Simulation summary

When As2Te2Se (P21/c, No. 14) is calculated with DFT (r2SCAN), the crystallographic density Dx is 5.17 g/cm3, the ΔE vs. competing phases is 1 meV/atom and the E_coh is 2.61 eV/atom. When LiSr2GaAs2F2 (P-4m2, No. 115) is calculated with DFT (r2SCAN), the crystallographic density Dx is 4.76 g/cm3, the ΔE vs. competing phases is -33 meV/atom and the E_coh is 4.15 eV/atom. We ran DFT (r2SCAN) on KPN2 (I-42d, No. 122) and found that its bulk elastic modulus is 151 GPa. We ran DFT (r2SCAN) on Gd2Co2Al (Immm, No. 71) and found that its maximum local moment m_max is 7.27 μ_B, its magnetization is 1.58 T and its magnitude of the spin polarisation of the Fermi-level density of states is 31 %. We ran PBEsol+DMFT at 600 K with a fixed double counting on Fe2CoSn (F-43m, No. 216) and found that its percentage of magnetic-ion-derived states at the poorer edge of the DMFT gap Eg, reported as 0 if Eg is zero or set by a wide band is 0.00 %. We ran DFT (r2SCAN) on PdSi2 (Fm-3m, No. 225) and found that its volume is 16 Å3/atom. When ScNbSi (P4/nmm, No. 129) is calculated with DFT (r2SCAN), the formation energy is -0.7 eV/atom. When a (102)-oriented surface of AgFe2GaTe4 (I-42m, No. 121) is calculated with r2SCAN+rVV10, the surface energy is 0.5 J m⁻². We ran DFT (r2SCAN) on Ti3WC4 (I4/mmm, No. 139) and found that its formation energy is -0.8 eV/atom. We ran DFT (r2SCAN) on a (310)-oriented surface of Fe13Ga3 (Pm-3m, No. 221) and found that its surface energy is 2.2 J m⁻². We ran hybrid DFT (HSE06) on SrCaSn (Pnma, No. 62) and found that its calculated minimum direct band gap is 0.68 eV and its calculated fundamental gap including spin–orbit effects is 0.64 eV. When SbAsS3 (Pnma, No. 62) is calculated with r2SCAN+rVV10, the volume is 24 Å3/atom.